First-principles data

SevenNet-l3i5 (machine-learned potential) predicts that TbGeBi in Cmcm has a formation energy of -0.59 eV/atom.
r²SCAN gives In2AlN3 in P-3m1 (+0.8% biaxial strain in the (0001) plane) (remark: without LO-TO splitting) a highest zone-center phonon of 621 cm-1.